Computed values

With r2SCAN+rVV10, we obtain for C12H20Cl2CuN4O12 (P-1) a site moments (Cu) of 0.61 μB.
Calculations on Sr3TcO6 (P21/c) with DFT-r2SCAN yield a site moments (Tc) of 0.54 μB.